gas-phase reaction Cu(nacnac)(OH2) → Cu(nacnac) + H2O, nacnac: N,N'-dimethyl-2,4-pentanediiminato | r²SCAN-D4//PBE0-D3(BJ) (remark: this method missed its lab check) | bond dissociation enthalpy at 298 K: 30.7 kJ/mol
the gas-phase reaction Y(tfac)3 → Y(tfac)2 + tfac, tfac: trifluoroacetylacetonato | ωB97M-V//PBE0-D3(BJ) (remark: not checked against measurements; the functionals disagree widely) | bond dissociation enthalpy at 298 K: 514.3 kJ/mol | ΔG$_r$ at 298 K and 1 bar: 455 kJ/mol | ΔG$_r$ at 500 K and 1 bar: 410 kJ/mol | ΔG$_r$ at 700 K and 1 bar: 365 kJ/mol
gas-phase reaction TaEtF4 → TaF4 + Et | ωB97M(2)//PBE0-D3(BJ) | bond dissociation enthalpy at 298 K: 280.4 kJ/mol
the gas-phase reaction P(NMe2) → P + NMe2 | PBE0-D3(BJ) (remark: not checked against measurements) | bond dissociation enthalpy at 298 K: 277.4 kJ/mol | reaction entropy at 298 K and 1 bar: 144 J/(mol K)
the gas-phase reaction SnMe2(NMe2)2 → SnMe2(NMe2) + NMe2 | ωB97M(2)//PBE0-D3(BJ) (remark: not checked against measurements) | bond dissociation enthalpy at 298 K: 261.6 kJ/mol
the gas-phase reaction MoCl3(NH2)2 → MoCl3(NH2) + NH2 | r²SCAN-D4//PBE0-D3(BJ) (remark: not checked against measurements) | bond dissociation enthalpy at 298 K: 246.3 kJ/mol
the gas-phase reaction CoCl2(NMe3) → CoCl2 + NMe3 | ωB97M(2)//PBE0-D3(BJ) (remark: this method missed its lab check) | bond dissociation enthalpy at 298 K: 126.5 kJ/mol
gas-phase reaction Ga(nPr)Cl2 → GaCl2 + nPr | ωB97M(2)//PBE0-D3(BJ) (remark: not checked against measurements) | bond dissociation enthalpy at 298 K: 309.4 kJ/mol
the gas-phase reaction Nb(NtBu)Cl3 → Nb(NtBu)Cl2 + Cl | CCSD(T)//PBE0-D3(BJ) (remark: not checked against measurements) | bond dissociation enthalpy at 298 K: 438.0 kJ/mol
the gas-phase reaction SiH3(NEt2) → SiH2(NEt2) + H | ωB97M(2)//PBE0-D3(BJ) | bond dissociation enthalpy at 298 K: 373.4 kJ/mol
gas-phase reaction MoCpMe(CO)3 → MoCp(CO)3 + Me | ωB97M(2)//PBE0-D3(BJ) | bond dissociation enthalpy at 298 K: 204.7 kJ/mol
the gas-phase reaction AlEtCl2 → AlEtCl + Cl | r²SCAN-D4//PBE0-D3(BJ) (remark: not checked against measurements) | bond dissociation enthalpy at 298 K: 488.0 kJ/mol
gas-phase reaction SnCl2(OH2) → SnCl2 + H2O | PBE0-D3(BJ) (remark: not checked against measurements) | bond dissociation enthalpy at 298 K: 63.6 kJ/mol | reaction entropy at 298 K and 1 bar: 133 J/(mol K)
gas-phase reaction Pd(PMe3)4 → Pd(PMe3)3 + PMe3 | PBE0-D3(BJ) (remark: not checked against measurements) | bond dissociation enthalpy at 298 K: 91.5 kJ/mol | reaction entropy at 298 K and 1 bar: 211 J/(mol K)
the gas-phase reaction ScCp2(OSiMe3) → ScCp2 + OSiMe3 | PBE0-D3(BJ) (remark: not checked against measurements) | bond dissociation enthalpy at 298 K: 497.1 kJ/mol | reaction entropy at 298 K and 1 bar: 195 J/(mol K)
gas-phase reaction Ge(vinyl)Cl3 → GeCl3 + vinyl | ωB97M-V//PBE0-D3(BJ) (remark: not checked against measurements) | bond dissociation enthalpy at 298 K: 351.7 kJ/mol | ΔG$_r$ at 298 K and 1 bar: 299 kJ/mol | ΔG$_r$ at 500 K and 1 bar: 262 kJ/mol | ΔG$_r$ at 700 K and 1 bar: 225 kJ/mol
gas-phase reaction SiBr3 → SiBr2 + Br | r²SCAN-D4//PBE0-D3(BJ) | bond dissociation enthalpy at 298 K: 240.2 kJ/mol
gas-phase reaction TiCl3(NMe2) → TiCl2(NMe2) + Cl | r²SCAN-D4//PBE0-D3(BJ) | bond dissociation enthalpy at 298 K: 426.4 kJ/mol
the gas-phase reaction SeH(SiMe3) → SeH + SiMe3 | CCSD(T)//PBE0-D3(BJ) | bond dissociation enthalpy at 298 K: 346.0 kJ/mol
gas-phase reaction CoCp(C4H6) → CoCp + butadiene, C4H6: butadiene | ωB97M-V//PBE0-D3(BJ) (remark: not checked against measurements; unsure, as CCSD(T) disagrees) | bond dissociation enthalpy at 298 K: 216.7 kJ/mol | ΔG$_r$ at 298 K and 1 bar: 159 kJ/mol | ΔG$_r$ at 500 K and 1 bar: 118 kJ/mol | ΔG$_r$ at 700 K and 1 bar: 78 kJ/mol
the gas-phase reaction ReBr5 → ReBr4 + Br | ωB97M-V//PBE0-D3(BJ) (remark: a ground state's spin is unsure) | bond dissociation enthalpy at 298 K: 173.3 kJ/mol | ΔG$_r$ at 298 K and 1 bar: 129 kJ/mol | ΔG$_r$ at 500 K and 1 bar: 100 kJ/mol | ΔG$_r$ at 700 K and 1 bar: 71 kJ/mol
the gas-phase reaction V(CF3)Cl3 → VCl3 + CF3 | r²SCAN-D4//PBE0-D3(BJ) | bond dissociation enthalpy at 298 K: 173.3 kJ/mol
the gas-phase reaction InMe2(OSiMe3) → InMe2 + OSiMe3 | r²SCAN-D4//PBE0-D3(BJ) (remark: not checked against measurements) | bond dissociation enthalpy at 298 K: 387.7 kJ/mol
gas-phase reaction WCl5(OMe2) → WCl5 + Me2O | PBE0-D3(BJ) (remark: this method missed its lab check; spin-orbit coupling is treated only roughly) | bond dissociation enthalpy at 298 K: 69.1 kJ/mol | reaction entropy at 298 K and 1 bar: 153 J/(mol K)
gas-phase reaction YCl2I → YCl2 + I | PBE0-D3(BJ) (remark: not checked against measurements) | bond dissociation enthalpy at 298 K: 367.1 kJ/mol | reaction entropy at 298 K and 1 bar: 124 J/(mol K)
gas-phase reaction SMe2 → SMe + Me | ωB97M(2)//PBE0-D3(BJ) (remark: not checked against measurements) | bond dissociation enthalpy at 298 K: 308.9 kJ/mol
the gas-phase reaction SiCl3(NEtMe) → SiCl2(NEtMe) + Cl | ωB97M(2)//PBE0-D3(BJ) | bond dissociation enthalpy at 298 K: 464.0 kJ/mol
gas-phase reaction GaEt3(PMe3) → GaEt3 + PMe3 | CCSD(T)//PBE0-D3(BJ) | bond dissociation enthalpy at 298 K: 80.4 kJ/mol
gas-phase reaction AlH2(SiH3) → AlH2 + SiH3 | CCSD(T)//PBE0-D3(BJ) (remark: not checked against measurements) | bond dissociation enthalpy at 298 K: 290.7 kJ/mol
the gas-phase reaction W(NtBu)2Me2 → W(NtBu)2Me + Me | ωB97M-V//PBE0-D3(BJ) | bond dissociation enthalpy at 298 K: 329.4 kJ/mol | ΔG$_r$ at 298 K and 1 bar: 279 kJ/mol | ΔG$_r$ at 500 K and 1 bar: 244 kJ/mol | ΔG$_r$ at 700 K and 1 bar: 211 kJ/mol
the gas-phase reaction RuO → Ru + O | CCSD(T)//PBE0-D3(BJ) (remark: not checked against measurements; spin-orbit coupling is treated only roughly; a large T1 diagnostic) | bond dissociation enthalpy at 298 K: 461.5 kJ/mol
gas-phase reaction Ir(EtCp)(cod) → Ir(EtCp) + cod, cod: 1,5-cyclooctadiene | ωB97M-V//PBE0-D3(BJ) (remark: not checked against measurements) | bond dissociation enthalpy at 298 K: 489.3 kJ/mol | ΔG$_r$ at 298 K and 1 bar: 417 kJ/mol | ΔG$_r$ at 500 K and 1 bar: 367 kJ/mol | ΔG$_r$ at 700 K and 1 bar: 318 kJ/mol